First-principles data

SrYCuFeO₅ (space group P4/nmm) by r²SCAN+U => net spin moment 0.00 μB per atom
Ti2Mn3Co (space group P63/mmc) by r2SCAN => max. atomic moment 3.09 μ_B, μ_0M_s 1.04 T, spin polarization ratio at the Fermi energy (absolute value) 14 %
BeZnP₂ (space group Cmcm) by r2SCAN => bulk modulus B_0 86 GPa
Lu₄FeCo₃C₄ (space group P-4m2) by r2SCAN => density 9.42 g/cc, energy relative to competing phases 33 meV per atom, crystal binding energy relative to isolated atoms 5.92 eV/atom, D(E_F) 0.42 per eV per atom